Computed values

MgY3Ir3Zn2 (Amm2, No. 38) was studied in DFT-PBEsol, where its θD from the mean sound velocity equals 253.8 K.